First-principles data

[DLPNO-CCSD(T)/CBS//B3LYP-D4 plus ωB97M-V/SMD solvation] cleavage of the Si–Sn bond by aqueous HF2⁻ in the SiH2(OH)-SnH3 cluster model of SiGeSn, 3 added explicit waters, c(etchant) = 1 mol/L, along the associative path (remark: this method missed its lab check): free energy at 25 °C of the 5th transition state, with 2 H transfers, taking the separated reactants as zero = 14.1 kJ mol⁻¹, Gibbs free energy of the product complex relative to the separated reactants at 25 °C = -88.1 kJ mol⁻¹
[ωB97M-V/SMD//B3LYP-D4] the aqueous cleavage of the Ge-O bond of GeF3-OSi(OH)3 (a cluster model of a silicate of Ge) by HCl, 3 further explicit waters, etchant at 1 mol/L, its parts already together, associative path (remark: this method missed its lab check): free energy of TS5 (Ge-O bond breaking) at 25 °C with respect to the separated reactants = -12.5 kJ mol⁻¹, Gibbs free energy of the product complex relative to the separated reactants at 25 °C = -46.5 kJ mol⁻¹
[ωB97M-V/C-PCM//B3LYP-D4] Si–N bond cleavage by H3PO4 together with H3O⁺ in the silicon nitride cluster model Si(NH2)2F-N(SiH3)2 in aqueous solution, 3 additional explicit water molecules, 1 M preassociated etchant, associative pathway (remark: this method missed its lab check): free energy at 25 °C of the 5th transition state, with 2 H transfers, taking the separated reactants as zero = -47.7 kJ mol⁻¹, Gibbs free energy of the fifth intermediate (adduct) relative to the separated reactants at 25 °C = -92.9 kJ mol⁻¹, TS6 Gibbs energy vs. free reactants (Si-N bond rupture, 25 °C) = -68.3 kJ mol⁻¹, Gibbs free energy of the product complex relative to the separated reactants at 25 °C = -85.7 kJ mol⁻¹